Formula	Symmetry	System	Functional	¹⁷O A-tensor eigenvalue of smallest magnitude [MHz]	Intermediate-magnitude principal value of the ¹⁷O hyperfine tensor [MHz]	Principal component of A(¹⁷O) with the largest absolute value [MHz]	A_iso^core(¹⁷O) [MHz]
monoclinic HfO2	P21/c	Ba on Hf's site next to interstitial Cu, charge +1, spin 1, about C1 symmetry, nucleus: O with 1 O at 2.04 Å and 4 Hf at 2.14 to 2.75 Å, 4.88 Å from the atom with the most spin	HSE	0.95	1.85	-127	36.8
monoclinic zirconium(IV) oxide	-	substitutional Tc impurity at the Zr site, charge +1, spin 1, about C1 symmetry, nucleus: O with 1 Tc at 1.97 Å and 2 Zr at 2.13 to 2.17 Å, 1.97 Å from the atom with the most spin	HSE	-0.35	8.82	-14.8	6.28
beta-gallium sesquioxide	-	substitutional Cl impurity at the O site complexed with a substitutional Li impurity at the Ga site, charge 0, spin 1/2, on the Ga site with 4 O at a mean 1.84 Å and the O site with 3 Ga at a mean 1.91 Å, about C1 symmetry, nucleus: O with 1 Li at 1.88 Å and 2 Ga at 1.89 to 2.00 Å, with the most spin	HSE	61.8	64.4	-306	105
ordered Hf0.5Zr0.5O2	Pc	substitutional W impurity at the Hf site complexed with a substitutional Y impurity at the Hf site, polar orthorhombic phase, Hf and Zr in alternate (001) planes, charge 0, spin 1/2, about C1 symmetry, nucleus: O with 1 W at 1.89 Å, 1 Zr at 2.21 Å and 1 Y at 2.35 Å, 1.89 Å from the atom with the most spin	HSE	8.70	12.2	-23.7	6.32